Calculated properties

[PBE0@PBE] pyrochlore Cd₂Ta₂O₇: calculated minimum vertical band gap = 4.670 eV
[MACE-MPA-0 (machine-learned potential)] O3-NaCoO₂ [R-3m, no. 166]: mean atomic volume = 10.0 A^3/atom
[PET-OMat-S (machine-learned potential)] ZnSiN₂ [P3m1, no. 156]: lowest optical-branch frequency at the BZ center (negative for an imaginary mode) = 169.8 cm⁻¹
[DFT-PBE] Pt₂CuAl [P4/mmm, no. 123], +1% equibiaxial strain in (100): DOS near E_F (about ±0.2 eV) = 0.207 states/eV per atom, Fermi velocity averaged over the Fermi surface = 5.703 10⁵ m/s, E(ε) − E(0) = 2.350 meV/atom, average in-plane stress (tensile positive) = 2.655 GPa